{"compound": "La6ScZn2", "space_group": "C2/m", "method": "r²SCAN", "elastic constant (C44) [GPa]": 16.4, "elastic constant (C55) [GPa]": 10.6, "elastic constant (C66) [GPa]": 23.1, "elastic constant (C15) [GPa]": -3.9, "elastic constant (C25) [GPa]": 2.5, "elastic constant (C35) [GPa]": 0.7}
{"compound": "Ti4Ni2In5", "space_group": "P2/m, #10", "method": "r²SCAN", "elastic constant (C46) [GPa]": 3.0}
{"compound": "CrIr", "space_group": "Pmma, #51", "method": "r²SCAN", "elastic constant (C11) [GPa]": 478, "elastic constant (C12) [GPa]": 95.4, "elastic constant (C13) [GPa]": 126, "elastic constant (C22) [GPa]": 455, "elastic constant (C23) [GPa]": 137, "elastic constant (C33) [GPa]": 449}
{"compound": "BaCaGeS4", "space_group": "P21/m", "method": "r²SCAN+rVV10", "remark": "elastically unstable", "elastic constant (C46) [GPa]": -4.7}